Simulation summary

Formula  Space group  System  Functional  Remark  Result
orthorhombic Re₃CoB₃  Cmcm  -  r²SCAN  -  crystallographic density Dx 15.64 g/cm³; formation energy with respect to competing phases 129 meV/atom; cohesive energy of the solid 6.66 eV per atom; density of states at the Fermi level 0.56 per eV per atom
hexagonal Zr₆AuBi₂  P6̄2m  -  r²SCAN+rVV10  -  crystallographic density Dx 9.39 g/cm³; formation energy with respect to competing phases -22 meV/atom; cohesive energy of the solid 5.46 eV per atom; density of states at the Fermi level 0.62 per eV per atom
tetragonal B₄As₃P  I4̄2m  -  the study of doping limits (r²SCAN, against HSE06's band edges)  -  n-type dopability limit below the conduction-band minimum (CBM) -0.28 eV; lowest Fermi level attainable by p-type doping, referenced to the VBM -0.97 eV
AlGeTe  R-3m  -  HSE06  -  calculated minimum direct band gap 1.14 eV; calculated band gap with SOC 1.07 eV
trigonal BaZn₂B₃As₂N₃  P321  -  HSE06  -  calculated electronic band gap 1.34 eV
trigonal Y₃RhSb₃  P3m1  -  GGA-PBEsol  -  heat of formation -1.08 eV per atom
cubic Ti₄IrPt₃Ge₄  P4̄3m  -  r²SCAN  -  crystallographic density Dx 9.96 g/cm³; formation energy with respect to competing phases 8 meV/atom; cohesive energy of the solid 5.79 eV per atom; density of states at the Fermi level 0.67 per eV per atom
rhombohedral HoAl₃  R3̄m  -  r²SCAN  -  minimum swap energy ΔE_swap over pairs of unlike atoms 3.42 eV
monoclinic Gd₃Be₂AlO₈  P2₁/c  -  r²SCAN  the magnetic order is undecided  magnetic moment per atom 0.00 μB per atom
orthorhombic CoTi₂Ta₃O₁₂  Cmm2  -  r²SCAN  -  crystallographic density Dx 7.34 g/cm³; cohesive energy of the solid 6.96 eV per atom
rhombohedral W₃Mo₃Te₈  R3  -  r²SCAN+rVV10  -  crystallographic density Dx 8.60 g/cm³; formation energy with respect to competing phases 46 meV/atom; cohesive energy of the solid 4.69 eV per atom; density of states at the Fermi level 0.34 per eV per atom
orthorhombic RbK₂VO₄  Pnma  (011) facet  r²SCAN  -  ionisation energy 5.49 eV